{"compound": "Ta(NH2)F2 adsorbed on N-terminated ε-TaN(10-11)", "method": "rev-vdW-DF2", "length of the longest N-H bond within the adsorbed species [Å]": 1.03}
{"compound": "Mo2N(001) slab (β phase, Mo/N termination) with Mo(NH2)(HF)F2 adsorbed", "method": "rev-vdW-DF2", "remark": "some starts fell apart, so it may be short-lived", "length of the longest N-H bond within the adsorbed species [Å]": 1.03}